Computed values

formula; space group; case; functional; remark; result
Al2B5N7; R3m; Zn substituting for B (site 2 of 5), 20% Zn; DD-PBE0; doubtful: the moment doesn't fit the electron count, so bands are partly filled on this k-mesh; "calculated widest gap near the Fermi level 1.986 eV; calculated gap between filled and empty levels 0.000 eV; net spin moment of the cell 0.610 μB; largest spin moment on one atom 0.455 μB"
orthorhombic Y2Pd5Cu5; Pmmm, orthorhombic; strontium at the yttrium position (Sr(Y)) (18-fold site), 1 out of 4; hybrid DFT (HSE06); doubtful: it includes the strain energy of another functional's geometry; substitution energy 1.0 eV
monoclinic Ba2Zr3O8; C2/m, monoclinic; -; r²SCAN+rVV10; -; calculated band gap 4.4 eV
orthorhombic Ta2VRu5; Pbam, orthorhombic; (1 0 0) surface, film thickness 10.7 Å; DFT (r2SCAN); -; density of states within about 0.2 eV of the Fermi level 0.677 states/eV per atom
rhombohedral MgHfAs2; R3m, rhombohedral; bismuth at the arsenic position (Bi(As)) (site 1 of 2), 1 out of 32; DFT-PBEsol; -; density of states within about 0.4 eV of the Fermi level 0.267 states/eV per atom
tetragonal Ir3InAl2; P4/mmm, tetragonal; (1 1 0) surface, film thickness 10.5 Å; DFT (r2SCAN); -; "mean distance to the nearest neighbour 2.580 Å; distance between the film's outermost nuclei 9.243 Å; shortest distance between two atoms 2.496 Å"
orthorhombic MoNiP; Pnma, orthorhombic; -; PET-OMat-S (machine-learned potential); -; bulk modulus 231 GPa
VSiO3; -; (001)-oriented slab, film thickness ~10 Å, plane indexed on the ordered lattice, S replacing the outermost O atoms; DFT-PBEsol; -; "mean distance to the nearest neighbour 1.803 Å; height between the outermost atoms 9.865 Å; distance from a replaced site to the nearest atom of the rest of the film 2.093 Å"
Mg2YPd4Al; R-3m; (10-10) surface, 6.5 Å film; hybrid DFT (HSE06); -; work function 3.5 eV
Sc2In3N5; R3m; (11-20) surface, 3.5 Å film; DFT-PBEsol; -; ionization energy 4.5 eV
tetragonal BaCoRhGe2; I-4m2, tetragonal; (1 0 0) surface, film thickness 8.1 Å; optPBE-vdW; doubtful: it includes the strain energy of another functional's geometry; surface energy 1.1 J/m2
monoclinic InBr3 (indium(III) bromide); C2/m, monoclinic; nanosheet, 3-layer-thick film; BEEF-vdW; -; electron affinity 5.1 eV